Simulation summary

With DD-PBE0 on HSE06 geometries, we obtain for C on Si's site next to interstitial H in zinc-blende SiGe in F-43m (an ordered alloy, charge 0, spin 1/2, about C3v symmetry, nucleus: Ge with 4 Si at 2.40 to 2.41 Å, 3.92 Å from the atom with the most spin, mean of 6 alike) (remark: the isotropic part lacks core polarization) an isotropic hyperfine coupling A_iso of the ⁷³Ge nucleus of -3.29 MHz and a b(⁷³Ge) (hyperfine tensor with A∥ = a + 2b) of -0.18 MHz.